Calculated properties

We ran r²SCAN on FeNiAs(111) [Pm] (slab: large) and found that its r²SCAN ΔE_ads(F) is -0.85 eV. We ran r²SCAN on a H interstitial (H_i) in SrLaScGeO6 [R3] and found that its binding energy of a single interstitial H atom is -3.02 eV, its V(host + one H atom) − V(host) is 14.8 Å3 and its H-induced change in net cell magnetic moment (one atom added) is 1 μ_B. When In15RhO24 [C2] is calculated with HSE, the ΔEf is -1.57 eV per atom. When Sr3Ir8Ge7Si [Amm2] is calculated with r²SCAN, the B0 is 108 GPa. When Ti9O2N8(120) [P-1] is calculated with r²SCAN, the E_surf is 1.41 J/m^2. When Zr8Pb2C7 [R-3m] is calculated with GGA-PBEsol, the ΔEf is -0.80 eV per atom. We ran r²SCAN on Zn6Ga11Al3Ge6N26 [P3] and found that its density ρ is 5.77 g/cm3, its ΔE vs. competing phases is 37 meV/atom and its cohesive energy is 4.40 eV per atom. When TaPd24Cu2Zn10Al11(11-20) [P-3m1] is calculated with r²SCAN, the r2SCAN E_ads(N2, molecular) is -0.98 eV. We ran HSE on Pb15RhS32 [I4] and found that its magnetic moment per atom is 0.01 μB per atom. When Mg15PdHf16N32 [I-4m2] is calculated with r²SCAN, the ΔEf is -1.62 eV per atom. When the (010) surface of Na3Li2NbO4(O2) [C2/c] is calculated with r²SCAN, the E_surf is 0.55 J/m^2. We ran r²SCAN+rVV10 on Cs2TeO4 [Pnma] and found that its magnetic moment per atom is 0.00 μB per atom.